| Compound | Symmetry | Method | Remark | Density of states N(E) averaged over approximately EF ± 0.2 eV [states/eV per atom] |
|---|---|---|---|---|
| Pt7Cu | Fm-3m | N12 | doubtful | 1.311 |